Computed values

* Sc$_3$CoC$_4$ [Immm, orthorhombic]: r2SCAN meta-GGA maximum local magnetic moment 0.57 μ_B, magnetisation μ$_{0M}$ 0.00 T, abs(P(E$_F$)) 0.0 %, E(lowest non-FM order) − E(FM) -6 meV per magnetic atom
* BeAl$_2$VO$_6$ [Pna2$_1$, orthorhombic]: r2SCAN+U (remark: the magnetic order is undecided) maximum local magnetic moment 0.77 μ_B, magnetisation μ$_{0M}$ 0.13 T, E(lowest non-FM order) − E(FM) 0.0 meV per magnetic atom